Relaxed structures from a DFT study of Zn on Ga's site at the Sb core of the 30° Shockley partial in GaSb (F-43m)

They can include metastable forms and reference structures, such as a clean host or a free molecule. Learned potentials proposed many of the starting structures, and made any amorphous part.

The defect in the dipole's cell (Ga287Sb288Zn, charge -1), relaxed in r2SCAN:
576
Lattice="23.1983 -21.2788 1.0439 21.9976 21.2788 -0.9209 0 0 17.3492" pbc="T T T"
Sb 13.515 10.179 -0.387
Ga 31.075 11.073 -0.313
Sb 18.604 6.638 -0.198
Sb 26.13 6.625 -0.164
Ga 21.114 7.512 -0.163
Ga 28.625 7.507 -0.222
Sb 21.086 10.167 -0.176
Sb 28.593 10.158 -0.226
Ga 23.592 11.048 -0.171
Ga 16.041 11.053 -0.248
Sb 16.07 13.718 -0.219
Ga 26.093 14.591 -0.163
Sb 23.707 3.085 -0.079
Ga 18.668 3.984 -0.127
Ga 26.2 3.973 -0.106
Sb 23.594 13.702 -0.132
Ga 18.593 14.596 -0.143
Sb 26.123 17.24 -0.084
Sb 18.66 17.254 -0.055
Ga 16.467 0.449 0.049
Ga 21.184 18.153 -0.025
Sb 14.031 -0.482 0.137
Ga 23.826 0.433 0.051
Ga 14.033 -3.143 0.296
Ga 29.064 -3.095 0.264
Sb 31.691 -7.502 0.434
Sb 34.226 -3.875 0.433
Ga 11.611 -6.823 0.494
Ga 34.209 -6.562 0.535
Sb 11.627 -4.215 0.504
Sb 9.078 -7.576 0.643
Ga 6.603 -3.108 0.763
Ga 36.773 -3.035 0.929
Sb 6.677 -0.46 0.971
Ga 4.246 0.455 1.036
Sb 44.599 -0.459 1.184
Ga 42.125 0.445 1.247
Sb 4.59 3.104 1.315
Sb 36.934 -0.39 1.407
Ga 7.154 3.974 1.429
Sb 7.184 6.643 1.486
Ga 37.319 4.056 1.622
Sb 37.356 6.695 1.657
Ga 9.717 7.5 1.696
Sb 12.354 3.031 1.842
Sb 34.833 3.221 1.825
Ga 32.362 7.568 1.798
Sb 32.342 10.206 1.826
Ga 12.255 11.1 1.754
Ga 14.852 3.971 1.947
Sb 14.809 6.634 1.863
Sb 29.888 6.637 1.937
Sb 17.311 10.177 1.934
Sb 10.339 -0.637 1.985
Ga 29.947 3.982 2.005
Sb 22.374 6.626 2.015
Ga 17.325 7.516 1.955
Ga 24.875 7.507 2.006
Sb 24.844 10.161 1.994
Ga 27.343 11.045 1.951
Ga 19.826 11.054 1.99
Sb 19.842 13.713 2.029
Sb 27.338 13.695 1.985
Ga 22.353 14.599 2.048
Sb 32.519 -0.434 2.131
Sb 19.94 3.092 2.066
Sb 27.463 3.09 2.065
Ga 22.441 3.972 2.077
Sb 22.407 17.255 2.136
Ga 24.915 18.157 2.113
Sb 25.13 -0.453 2.21
Ga 12.718 0.405 2.239
Ga 20.093 0.443 2.241
Ga 27.621 0.436 2.167
Sb 17.608 -0.448 2.285
Sb 20.268 -18.168 2.383
Ga 22.774 -17.271 2.353
Sb 22.839 -14.614 2.432
Ga 25.352 -13.731 2.447
Ga 22.83 -6.641 2.44
Sb 22.769 -3.987 2.369
Ga 17.749 -3.102 2.392
Ga 25.271 -3.105 2.374
Ga 17.851 -13.708 2.495
Sb 17.855 -11.059 2.519
Sb 25.372 -11.071 2.475
Ga 20.353 -10.177 2.473
Ga 27.886 -10.188 2.523
Sb 20.329 -7.524 2.454
Sb 27.877 -7.527 2.494
Ga 15.312 -6.657 2.533
Sb 15.269 -4.004 2.477
Sb 30.351 -3.978 2.477
Ga 32.861 -3.052 2.53
Ga 30.392 -6.638 2.576
Ga 10.34 -3.216 2.592
Sb 32.942 -11.097 2.686
Ga 12.85 -10.216 2.659
Sb 12.833 -7.576 2.69
Sb 35.477 -7.499 2.739
Ga 34.809 0.708 2.66
Ga 7.828 -6.684 2.826
Sb 7.842 -4.046 2.885
Ga 38.01 -6.652 2.982
Zn 8.118 0.459 3.002
Sb 38.066 -3.99 3.071
Ga 40.615 -3.126 3.168
Sb 3.065 -0.455 3.22
Ga 0.592 0.449 3.286
Sb 40.89 -0.471 3.401
Ga 38.424 0.394 3.503
Sb 8.443 3.028 3.569
Sb 38.541 3.086 3.733
Ga 36.113 7.561 3.846
Ga 10.964 3.895 3.915
Sb 11.003 6.583 3.894
Ga 33.627 4.173 3.985
Sb 33.591 6.78 3.979
Ga 13.515 7.509 4.004
Sb 13.52 10.187 3.951
Ga 31.094 11.063 4.019
Sb 18.596 6.63 4.141
Ga 28.635 7.521 4.111
Sb 28.599 10.171 4.108
Ga 16.041 11.066 4.091
Sb 16.062 13.732 4.124
Sb 16.145 3.09 4.159
Sb 31.209 3.093 4.157
Ga 18.659 3.973 4.214
Ga 26.203 3.972 4.229
Sb 26.141 6.627 4.17
Ga 21.107 7.509 4.175
Sb 21.086 10.166 4.16
Ga 23.594 11.051 4.166
Sb 23.605 13.708 4.202
Ga 18.586 14.6 4.201
Ga 26.109 14.6 4.17
Sb 26.163 17.255 4.249
Ga 31.276 0.412 4.31
Sb 23.712 3.088 4.256
Sb 18.642 17.257 4.297
Ga 21.163 18.153 4.318
Sb 28.806 -0.454 4.391
Sb 21.393 -0.45 4.395
Ga 16.284 0.445 4.423
Ga 23.877 0.437 4.372
Sb 24.009 -18.165 4.514
Ga 26.538 -17.276 4.53
Ga 21.507 -3.102 4.528
Sb 13.785 -0.475 4.531
Ga 19.026 -17.273 4.571
Sb 19.087 -14.615 4.644
Sb 26.603 -14.614 4.618
Ga 21.589 -13.727 4.609
Sb 21.602 -11.069 4.639
Ga 24.109 -10.186 4.639
Sb 24.089 -7.529 4.619
Ga 19.076 -6.644 4.625
Ga 26.599 -6.65 4.647
Sb 19.017 -3.991 4.558
Sb 26.542 -3.995 4.567
Ga 14.002 -3.122 4.641
Ga 29.048 -3.099 4.608
Ga 29.127 -13.727 4.686
Sb 29.158 -11.061 4.706
Ga 16.606 -10.18 4.699
Sb 16.582 -7.532 4.686
Sb 14.12 -11.085 4.793
Ga 31.683 -10.178 4.827
Sb 31.698 -7.5 4.77
Ga 11.544 -6.639 4.842
Sb 11.512 -3.971 4.843
Sb 34.246 -3.878 4.768
Ga 34.218 -6.564 4.869
Sb 9.071 -7.569 4.973
Ga 6.665 -3.104 5.11
Ga 36.816 -3.079 5.245
Sb 6.926 -0.455 5.184
Ga 34.899 0.702 5.173
Ga 4.439 0.436 5.352
Sb 44.514 -0.458 5.554
Ga 42.037 0.447 5.634
Sb 4.611 3.104 5.639
Sb 37.182 -0.461 5.689
Ga 7.158 3.992 5.684
Sb 7.191 6.652 5.816
Ga 37.346 4.061 5.918
Sb 37.367 6.698 5.99
Ga 9.724 7.502 6.021
Sb 34.876 3.2 6.074
Ga 12.255 11.102 6.091
Sb 12.31 3.031 6.177
Sb 14.796 6.619 6.204
Ga 32.355 7.578 6.182
Sb 32.34 10.213 6.183
Ga 14.834 3.949 6.292
Ga 29.938 3.986 6.303
Sb 22.376 6.626 6.349
Sb 29.881 6.641 6.275
Ga 17.316 7.506 6.293
Ga 24.877 7.505 6.338
Sb 17.308 10.169 6.268
Sb 24.842 10.157 6.33
Ga 19.825 11.047 6.326
Ga 27.341 11.037 6.29
Sb 27.328 13.685 6.328
Sb 32.746 -0.377 6.411
Sb 19.945 3.092 6.401
Sb 27.456 3.09 6.406
Ga 22.445 3.972 6.413
Sb 19.845 13.706 6.361
Ga 22.357 14.596 6.379
Ga 24.921 18.159 6.433
Ga 20.119 0.442 6.536
Sb 22.413 17.253 6.462
Sb 17.64 -0.454 6.554
Sb 25.095 -0.456 6.576
Ga 27.573 0.436 6.55
Sb 20.252 -18.166 6.726
Ga 22.763 -17.269 6.692
Sb 22.766 -3.989 6.712
Ga 17.753 -3.107 6.715
Ga 25.266 -3.108 6.715
Sb 22.833 -14.612 6.771
Ga 17.859 -13.706 6.826
Ga 25.346 -13.722 6.783
Sb 25.373 -11.063 6.812
Ga 20.355 -10.176 6.813
Sb 20.327 -7.524 6.798
Sb 27.887 -7.516 6.831
Ga 22.828 -6.643 6.781
Sb 15.273 -4.011 6.795
Sb 30.375 -3.956 6.808
Ga 12.553 0.423 6.75
Sb 17.857 -11.057 6.859
Ga 27.889 -10.178 6.862
Ga 15.319 -6.663 6.857
Ga 30.406 -6.622 6.909
Ga 32.89 -3.013 6.851
Sb 32.944 -11.096 7.024
Ga 12.85 -10.219 6.959
Sb 12.836 -7.58 6.951
Sb 35.472 -7.497 7.082
Ga 10.304 -3.25 7.129
Ga 7.822 -6.717 7.169
Ga 38.002 -6.647 7.334
Sb 7.815 -4.082 7.253
Sb 38.045 -3.983 7.439
Ga 40.59 -3.114 7.519
Sb 3.1 -0.45 7.483
Ga 7.899 0.464 7.486
Ga 0.63 0.454 7.569
Sb 10.271 -0.658 7.747
Sb 40.767 -0.451 7.796
Ga 38.281 0.483 7.942
Sb 8.384 3.079 7.89
Sb 38.513 3.142 8.085
Sb 10.981 6.576 8.235
Ga 36.111 7.566 8.179
Ga 10.965 3.885 8.269
Ga 33.642 4.009 8.296
Sb 33.627 6.666 8.303
Ga 13.504 7.499 8.342
Sb 13.515 10.179 8.287
Sb 28.593 10.157 8.447
Ga 16.04 11.053 8.426
Ga 31.077 11.068 8.361
Sb 16.165 3.087 8.493
Sb 31.175 3.122 8.483
Ga 18.667 3.983 8.547
Sb 18.604 6.637 8.477
Sb 26.13 6.624 8.51
Ga 21.114 7.512 8.512
Ga 28.625 7.506 8.452
Sb 21.087 10.167 8.498
Ga 23.593 11.048 8.504
Sb 16.069 13.718 8.456
Sb 23.594 13.704 8.542
Ga 18.593 14.596 8.531
Ga 26.095 14.591 8.51
Ga 31.404 0.479 8.554
Sb 23.707 3.085 8.595
Ga 26.2 3.972 8.568
Sb 26.121 17.246 8.589
Sb 18.658 17.254 8.62
Ga 21.181 18.154 8.649
Sb 21.338 -0.451 8.745
Sb 28.912 -0.445 8.688
Ga 16.453 0.448 8.727
Ga 23.826 0.432 8.725
Sb 24.016 -18.162 8.842
Ga 26.542 -17.269 8.849
Sb 14.009 -0.481 8.813
Ga 19.022 -17.269 8.916
Sb 26.605 -14.61 8.947
Ga 21.586 -13.726 8.949
Sb 19.002 -3.989 8.897
Sb 26.553 -3.985 8.902
Ga 21.495 -3.103 8.866
Ga 29.064 -3.095 8.939
Sb 19.082 -14.611 8.985
Ga 29.13 -13.731 9.018
Sb 21.606 -11.068 8.977
Sb 29.157 -11.064 9.044
Ga 16.595 -10.185 9.037
Ga 24.112 -10.183 8.978
Sb 16.567 -7.534 9.026
Sb 24.097 -7.526 8.955
Ga 19.062 -6.643 8.964
Ga 26.607 -6.642 8.983
Ga 14.033 -3.143 8.972
Sb 14.097 -11.064 9.129
Sb 31.691 -7.501 9.11
Sb 34.226 -3.876 9.108
Ga 31.681 -10.18 9.164
Ga 11.61 -6.823 9.171
Ga 34.209 -6.562 9.21
Sb 11.623 -4.21 9.174
Sb 9.079 -7.581 9.312
Ga 6.612 -3.129 9.445
Ga 36.773 -3.035 9.604
Sb 6.649 -0.453 9.62
Ga 4.211 0.474 9.725
Sb 44.592 -0.458 9.859
Ga 42.119 0.445 9.923
Sb 4.569 3.118 9.985
Sb 36.932 -0.39 10.08
Ga 7.128 3.982 10.056
Sb 7.179 6.646 10.16
Ga 37.318 4.055 10.296
Sb 37.356 6.693 10.331
Ga 9.716 7.495 10.368
Ga 12.254 11.096 10.428
Sb 12.355 3.042 10.505
Sb 34.832 3.221 10.499
Sb 14.808 6.633 10.537
Ga 32.363 7.564 10.472
Sb 32.343 10.202 10.499
Ga 14.861 3.972 10.622
Sb 29.888 6.636 10.611
Ga 17.326 7.515 10.63
Sb 17.31 10.175 10.609
Ga 27.342 11.039 10.625
Sb 10.361 -0.674 10.674
Sb 19.94 3.091 10.74
Sb 27.463 3.089 10.74
Ga 29.948 3.981 10.679
Sb 22.373 6.625 10.689
Ga 24.875 7.506 10.68
Sb 24.843 10.159 10.669
Ga 19.826 11.053 10.664
Sb 19.84 13.711 10.703
Sb 27.333 13.689 10.659
Ga 22.352 14.597 10.722
Sb 32.518 -0.434 10.806
Ga 27.622 0.436 10.841
Ga 22.441 3.971 10.751
Sb 22.402 17.253 10.811
Ga 24.911 18.152 10.788
Sb 25.131 -0.453 10.883
Ga 12.731 0.433 10.931
Ga 20.093 0.442 10.913
Ga 22.771 -17.269 11.026
Sb 22.77 -3.988 11.043
Ga 25.271 -3.105 11.048
Sb 17.607 -0.45 10.957
Sb 20.265 -18.168 11.058
Sb 22.837 -14.613 11.107
Ga 25.349 -13.729 11.12
Ga 20.354 -10.178 11.147
Sb 20.33 -7.525 11.128
Ga 22.831 -6.642 11.114
Ga 17.752 -3.103 11.066
Ga 17.852 -13.709 11.169
Sb 17.855 -11.06 11.193
Sb 25.37 -11.069 11.151
Ga 27.885 -10.186 11.2
Sb 27.876 -7.526 11.171
Ga 15.315 -6.661 11.206
Sb 15.271 -4.007 11.15
Sb 30.351 -3.978 11.152
Ga 32.861 -3.052 11.205
Ga 12.851 -10.22 11.332
Ga 30.392 -6.638 11.252
Ga 10.337 -3.263 11.284
Ga 34.808 0.708 11.334
Sb 32.94 -11.1 11.362
Sb 12.836 -7.579 11.362
Sb 35.475 -7.502 11.415
Ga 7.829 -6.713 11.5
Sb 7.841 -4.072 11.56
Ga 38.008 -6.654 11.657
Sb 38.063 -3.992 11.745
Ga 8.105 0.447 11.677
Ga 40.612 -3.127 11.842
Sb 3.047 -0.46 11.899
Ga 0.575 0.452 11.964
Sb 40.884 -0.472 12.075
Ga 38.419 0.394 12.178
Sb 8.431 3.063 12.217
Sb 38.54 3.086 12.408
Ga 36.114 7.559 12.52
Ga 10.998 3.876 12.603
Sb 10.993 6.57 12.571
Sb 13.515 10.178 12.626
Ga 33.626 4.172 12.66
Sb 33.591 6.779 12.654
Ga 13.512 7.497 12.68
Ga 31.096 11.055 12.694
Sb 16.148 3.089 12.835
Sb 31.209 3.093 12.832
Sb 18.597 6.629 12.816
Sb 26.141 6.626 12.845
Ga 28.635 7.519 12.785
Sb 21.086 10.166 12.835
Sb 28.599 10.169 12.783
Ga 16.037 11.06 12.765
Ga 23.594 11.05 12.841
Sb 16.058 13.727 12.798
Ga 26.11 14.596 12.847
Sb 23.713 3.088 12.93
Ga 18.662 3.973 12.889
Ga 26.203 3.971 12.903
Ga 21.108 7.509 12.85
Sb 23.605 13.707 12.878
Ga 18.583 14.596 12.876
Sb 26.159 17.253 12.925
Ga 23.879 0.437 13.045
Ga 31.275 0.411 12.985
Sb 18.637 17.254 12.971
Ga 21.158 18.151 12.994
Sb 21.395 -0.45 13.066
Sb 28.805 -0.454 13.066
Ga 16.29 0.443 13.097
Sb 24.002 -18.163 13.19
Ga 19.024 -17.273 13.247
Ga 26.528 -17.268 13.209
Sb 19.019 -3.993 13.232
Sb 26.541 -3.994 13.242
Ga 21.509 -3.103 13.201
Sb 13.791 -0.478 13.213
Sb 19.086 -14.615 13.319
Sb 26.598 -14.61 13.294
Ga 21.587 -13.727 13.284
Sb 21.601 -11.069 13.314
Ga 24.108 -10.185 13.315
Sb 24.088 -7.529 13.294
Ga 19.077 -6.645 13.298
Ga 26.598 -6.649 13.323
Ga 14.008 -3.127 13.314
Ga 29.048 -3.099 13.283
Ga 29.124 -13.731 13.364
Sb 29.157 -11.064 13.382
Ga 16.607 -10.182 13.373
Sb 16.584 -7.534 13.36
Sb 31.697 -7.503 13.445
Sb 34.245 -3.879 13.443
Sb 14.121 -11.088 13.467
Ga 31.682 -10.181 13.503
Ga 11.549 -6.652 13.517
Ga 34.217 -6.566 13.544
Sb 11.522 -3.984 13.531
Sb 9.074 -7.578 13.651
Ga 6.673 -3.145 13.78
Ga 34.897 0.701 13.847
Ga 36.815 -3.08 13.92
Sb 6.919 -0.481 13.891
Ga 4.418 0.443 14.018
Sb 44.503 -0.459 14.23
Ga 42.028 0.448 14.309
Sb 4.6 3.104 14.316
Sb 37.18 -0.462 14.364
Ga 7.147 3.968 14.394
Sb 7.192 6.637 14.488
Ga 37.345 4.061 14.593
Sb 34.875 3.2 14.749
Sb 37.366 6.698 14.666
Ga 9.724 7.493 14.704
Ga 12.254 11.098 14.766
Sb 12.319 3.021 14.868
Sb 14.796 6.617 14.881
Ga 32.354 7.577 14.857
Sb 17.307 10.167 14.943
Sb 32.34 10.212 14.861
Ga 14.842 3.948 14.969
Ga 29.938 3.986 14.978
Sb 22.376 6.626 15.024
Sb 29.881 6.641 14.95
Ga 17.316 7.505 14.968
Ga 24.878 7.504 15.012
Sb 24.842 10.157 15.005
Ga 19.824 11.046 15
Ga 27.341 11.035 14.965
Sb 19.844 13.704 15.036
Sb 27.328 13.683 15.004
Sb 32.745 -0.377 15.086
Sb 19.947 3.092 15.076
Sb 27.455 3.09 15.081
Ga 22.446 3.972 15.088
Ga 22.356 14.595 15.054
Sb 22.412 17.251 15.136
Ga 24.92 18.156 15.113
Sb 17.649 -0.455 15.225
Ga 20.126 0.443 15.208
Ga 27.572 0.436 15.225
Sb 25.094 -0.456 15.251
Sb 20.25 -18.166 15.402
Ga 22.762 -17.268 15.372
Sb 22.831 -14.611 15.447
Sb 22.765 -3.989 15.387
Ga 17.755 -3.108 15.389
Ga 25.265 -3.107 15.39
Ga 12.564 0.411 15.433
Ga 17.858 -13.705 15.502
Ga 25.344 -13.723 15.463
Sb 17.856 -11.056 15.535
Sb 25.372 -11.063 15.488
Ga 20.354 -10.176 15.489
Ga 27.889 -10.179 15.538
Sb 20.326 -7.523 15.473
Sb 27.886 -7.517 15.505
Ga 15.321 -6.665 15.531
Ga 22.827 -6.643 15.457
Sb 15.277 -4.013 15.471
Sb 30.375 -3.956 15.483
Ga 32.889 -3.013 15.526
Ga 12.851 -10.224 15.633
Sb 12.84 -7.586 15.628
Ga 30.405 -6.622 15.584
Sb 32.943 -11.103 15.698
Sb 35.471 -7.501 15.756
Ga 7.823 -6.722 15.844
Ga 10.308 -3.256 15.81
Sb 7.819 -4.088 15.937
Ga 38.001 -6.649 16.009
Sb 38.044 -3.985 16.114
Ga 40.588 -3.115 16.194
Sb 3.099 -0.454 16.157
Ga 0.629 0.453 16.236
Ga 7.92 0.454 16.194
Sb 10.292 -0.669 16.424
Sb 40.765 -0.452 16.473
Ga 38.28 0.484 16.617
Sb 8.391 3.071 16.588
Sb 38.512 3.143 16.76
Sb 10.983 6.572 16.915
Ga 36.111 7.566 16.855
Ga 10.974 3.88 16.96
Ga 33.642 4.01 16.971
Sb 33.626 6.667 16.979
Ga 13.504 7.499 17.019
Ga 31.403 0.479 17.229
Sb 16.168 3.087 17.172
Sb 31.175 3.122 17.158
Sb 21.338 -0.45 17.42
Sb 28.911 -0.445 17.363
Sb 24.019 -18.164 17.518
Ga 26.547 -17.275 17.544
Ga 21.494 -3.102 17.541
Ga 19.021 -17.269 17.592
Sb 26.607 -14.614 17.623
Ga 21.585 -13.725 17.625
Sb 24.097 -7.525 17.63
Ga 19.06 -6.642 17.639
Sb 19.001 -3.987 17.573
Sb 26.553 -3.985 17.576
Sb 19.082 -14.611 17.66
Ga 29.133 -13.739 17.697
Sb 21.605 -11.067 17.652
Sb 29.159 -11.07 17.715
Ga 16.594 -10.184 17.712
Ga 24.112 -10.183 17.654
Sb 16.566 -7.532 17.703
Ga 26.607 -6.642 17.657
Sb 14.096 -11.064 17.806
Ga 31.681 -10.181 17.838
